First-principles data

## Pb2Cd2S3Te in Cm
HSE06 results
remark: doubtful: the k-points may have missed a band edge, or a crossing of bands
calculated bandgap: 1.29 eV

## HgCs₂Br in Cmcm
r²SCAN+SOC results
calculated bandgap: 0.00 eV

## NbTaTi in I4mm
r2SCAN results
calculated bandgap: 0.00 eV

## Al₂PSb in R3m
PBE0-1/3 results
calculated bandgap: 2.11 eV